Simulation summary

According to hybrid DFT (HSE06), Ca on Zr's site next to Cl on O's site in monoclinic ZrO2 [P21/c] (charge 0, spin 1/2, on the O site with 3 Zr at a mean 2.09 Å, about C1 symmetry, nucleus: O with 2 Zr at 2.13 to 2.22 Å, 1 Ca at 2.31 Å, 1 Cl at 2.43 Å and 1 O at 2.44 Å, with the most spin) (remark: this charge is never the stable one) has an a_iso(¹⁷O) of -45.3 MHz, a ¹⁷O anisotropic hfi parameter (A∥ − a)/2 of -117 MHz, a ¹⁷O CQ of -12.9 MHz, a ηQ of 0.08, a local spin population from Voronoi analysis of 0.747 electrons and a s-orbital spin population in the atom's PAW sphere of 0.011 electrons.
At the PBEsol on HSE06 geometries level, a defect pair of a Ti-for-Hf substitution and a Zr-for-Hf substitution in orthorhombic HfO2 [Pca21] (charge -2, spin 1, about C1 symmetry, nucleus: O with 1 Zr at 2.04 Å and 2 Hf at 2.10 to 2.14 Å, 3.56 Å from the atom with the most spin) (remark: the electron may be partly the host's own) shows an a_iso(¹⁷O) of -3.41 MHz, a ¹⁷O anisotropic hfi parameter (A∥ − a)/2 of -0.68 MHz, a ¹⁷O CQ of 1.17 MHz and a local spin population from Voronoi analysis of 0.017 electrons.
At the PBEsol on HSE06 geometries level, a defect pair of a La-for-Al substitution and H at an interstitial site in alpha-Al2O3 [R-3c] (charge 0, spin 1/2, about C1 symmetry, nucleus: O with 4 Al at 1.88 to 2.02 Å and 1 H at 2.00 Å, 2.0 Å from the atom with the most spin) (remark: this charge is never the stable one) shows an a_iso(¹⁷O) of -44.0 MHz, a ¹⁷O anisotropic hfi parameter (A∥ − a)/2 of -10.3 MHz, a ¹⁷O CQ of 1.96 MHz and a local spin population from Voronoi analysis of 0.060 electrons.